DFT results

Within DFT (PBEsol), the band of the bend of OH bonded to Si (the 2nd highest in wavenumber of 3 such; one mode per cell) at the reacting site after the step Mo(CO)6 → Mo(CO)5* + CO on OH-terminated α-cristobalite SiO2(101) with 4.9 single Si-OH groups per nm² (slab model with a cell area of 1.6 nm²) (remark: not checked against measurements; the product may have lower forms) is found to have an IR intensity per cell with the field normal to the surface of 5.8 km/mol.